When LaCu$_{7}$O$_{12}$ in Im-3 is calculated with PBEsol+DMFT, the highest long-lived on-site d-electron moment in the paramagnetic (PM) phase is 0.160 Bohr magnetons and the largest instantaneous d-shell moment m$_{inst}$ is 0.984 Bohr magnetons. When a Rh atom occupying a Co lattice site (Rh$_\text{Co}$) in LaCo$_{2}$ in Fd-3m (doped with 25% rhodium) is calculated with PBEsol+DMFT, the highest long-lived on-site d-electron moment in the paramagnetic (PM) phase is 0.450 Bohr magnetons and the largest instantaneous d-shell moment m$_{inst}$ is 1.526 Bohr magnetons. We ran PBEsol+DMFT on NiHfP$_{2}$ in P4/nmm and found that its highest long-lived on-site d-electron moment in the paramagnetic (PM) phase is 0.037 Bohr magnetons and its largest instantaneous d-shell moment m$_{inst}$ is 0.953 Bohr magnetons. We ran PBEsol+DMFT on a neutral missing Zr atom (v$_\text{Zr}$) in In$_{2}$MnZr$_{2}$S$_{6}$ in C2/m (supercell of 33 atoms) (remark: not the ground state) and found that its highest long-lived on-site d-electron moment in the paramagnetic (PM) phase is 4.226 Bohr magnetons and its largest instantaneous d-shell moment m$_{inst}$ is 4.327 Bohr magnetons. When Pt$_{4}$PdCu$_{7}$ in P-3m1 is calculated with PBEsol+DMFT, the highest long-lived on-site d-electron moment in the paramagnetic (PM) phase is 0.012 Bohr magnetons and the largest instantaneous d-shell moment m$_{inst}$ is 0.615 Bohr magnetons. We ran PBEsol+DMFT on Cd substituting for Mn in MnCo2Ge in Fm-3m (25% Cd) and found that its highest long-lived on-site d-electron moment in the paramagnetic (PM) phase is 3.317 Bohr magnetons and its largest instantaneous d-shell moment m$_{inst}$ is 3.513 Bohr magnetons. We ran PBEsol+DMFT on VMnRuZn in F-43m and found that its highest long-lived on-site d-electron moment in the paramagnetic (PM) phase is 2.453 Bohr magnetons and its largest instantaneous d-shell moment m$_{inst}$ is 2.963 Bohr magnetons. We ran PBEsol+DMFT on a Ga atom occupying a Mn lattice site (Ga$_\text{Mn}$) in CaMnF$_{6}$ in Fm-3m (1 out of 4) and found that its highest long-lived on-site d-electron moment in the paramagnetic (PM) phase is 2.944 Bohr magnetons and its largest instantaneous d-shell moment m$_{inst}$ is 3.114 Bohr magnetons. When a thin (11-20)-oriented layer of PtAu$_{3}$ (thickness ≈ 7 Å, indexed as {110} in the underlying cubic cell, Ni substituted for the outermost Au) is calculated with PBEsol+DMFT, the highest long-lived on-site d-electron moment in the paramagnetic (PM) phase is 0.856 Bohr magnetons, the largest instantaneous d-shell moment m$_{inst}$ is 1.044 Bohr magnetons and the quasiparticle mass enhancement is 3.825. We ran PBEsol+DMFT on Fe$_{7}$Ga in I4/mmm and found that its highest long-lived on-site d-electron moment in the paramagnetic (PM) phase is 2.334 Bohr magnetons and its largest instantaneous d-shell moment m$_{inst}$ is 2.622 Bohr magnetons. We ran PBEsol+DMFT on BaY3Ru in P63/mmc and found that its highest long-lived on-site d-electron moment in the paramagnetic (PM) phase is 0.035 Bohr magnetons and its largest instantaneous d-shell moment m$_{inst}$ is 1.445 Bohr magnetons. We ran PBEsol+DMFT on a neutral missing Ag atom (v$_\text{Ag}$) in AgNiPtO$_{4}$ in Imma (supercell of 28 atoms) and found that its highest long-lived on-site d-electron moment in the paramagnetic (PM) phase is 1.410 Bohr magnetons and its largest instantaneous d-shell moment m$_{inst}$ is 1.646 Bohr magnetons. We ran PBEsol+DMFT on a S atom occupying an O lattice site (S$_\text{O}$) (site 2 of 2) in Ba$_{2}$CaRuO$_{6}$ in I4/m (1 out of 18) (remark: not the ground state) and found that its highest long-lived on-site d-electron moment in the paramagnetic (PM) phase is 1.970 Bohr magnetons and its largest instantaneous d-shell moment m$_{inst}$ is 2.393 Bohr magnetons. We ran PBEsol+DMFT on the neutral point defect V_Ba in RhMnBaP₂ in I4̄m2 (25-atom simulation cell) and found that its highest long-lived on-site d-electron moment in the paramagnetic (PM) phase is 0.833 Bohr magnetons and its largest instantaneous d-shell moment m$_{inst}$ is 2.137 Bohr magnetons. We ran PBEsol+DMFT on Fe5Al3 in Cmmm and found that its highest long-lived on-site d-electron moment in the paramagnetic (PM) phase is 2.068 Bohr magnetons and its largest instantaneous d-shell moment m$_{inst}$ is 2.443 Bohr magnetons. When Mn substituting for W in D019 WCo3 in P63/mmc (1 in 6) is calculated with PBEsol+DMFT, the highest long-lived on-site d-electron moment in the paramagnetic (PM) phase is 1.963 Bohr magnetons and the largest instantaneous d-shell moment m$_{inst}$ is 2.717 Bohr magnetons. When a Cd atom occupying a Ti lattice site (Cd$_\text{Ti}$) in InCoTiS$_{3}$ in P2$_{1}$/m (1 out of 6) is calculated with PBEsol+DMFT, the highest long-lived on-site d-electron moment in the paramagnetic (PM) phase is 0.647 Bohr magnetons and the largest instantaneous d-shell moment m$_{inst}$ is 1.557 Bohr magnetons. When a Mg atom occupying a Fe lattice site (Mg$_\text{Fe}$) (site 2 of 4) in Fe$_{13}$Ge$_{3}$ in Pm-3m (1 out of 26) is calculated with PBEsol+DMFT, the highest long-lived on-site d-electron moment in the paramagnetic (PM) phase is 2.381 Bohr magnetons and the largest instantaneous d-shell moment m$_{inst}$ is 2.630 Bohr magnetons. When the (111) surface of L12 CrPt3 in Pm-3m (4.5 Å film) is calculated with PBEsol+DMFT, the highest long-lived on-site d-electron moment in the paramagnetic (PM) phase is 3.843 Bohr magnetons and the largest instantaneous d-shell moment m$_{inst}$ is 4.017 Bohr magnetons. We ran PBEsol+DMFT on a Cu atom occupying a Ge lattice site (Cu$_\text{Ge}$) in chalcopyrite magnesium germanium diarsenide (1 out of 10) and found that its highest long-lived on-site d-electron moment in the paramagnetic (PM) phase is 0.011 Bohr magnetons and its largest instantaneous d-shell moment m$_{inst}$ is 0.299 Bohr magnetons. When a Mn atom occupying an As lattice site (Mn$_\text{As}$) in luzonite Cu$_{3}$AsS$_{4}$ (1 out of 5) is calculated with PBEsol+DMFT, the highest long-lived on-site d-electron moment in the paramagnetic (PM) phase is 3.730 Bohr magnetons and the largest instantaneous d-shell moment m$_{inst}$ is 3.903 Bohr magnetons. We ran PBEsol+DMFT on Pt$_{4}$NiAlCo$_{4}$ in Cmmm and found that its highest long-lived on-site d-electron moment in the paramagnetic (PM) phase is 1.445 Bohr magnetons, its largest instantaneous d-shell moment m$_{inst}$ is 1.851 Bohr magnetons and its quasiparticle mass enhancement is 3.260. We ran PBEsol+DMFT on a Mo atom occupying a Ge lattice site (Mo$_\text{Ge}$) in α-germanium(II) telluride (1 out of 16) and found that its highest long-lived on-site d-electron moment in the paramagnetic (PM) phase is 3.248 Bohr magnetons and its largest instantaneous d-shell moment m$_{inst}$ is 3.466 Bohr magnetons. When a neutral missing N atom (v$_\text{N}$) (next to 3 Nb and 3 Zr) in ZrTiNb$_{2}$N$_{4}$ in P3m1 (supercell of 32 atoms) is calculated with PBEsol+DMFT, the highest long-lived on-site d-electron moment in the paramagnetic (PM) phase is 0.140 Bohr magnetons and the largest instantaneous d-shell moment m$_{inst}$ is 1.612 Bohr magnetons.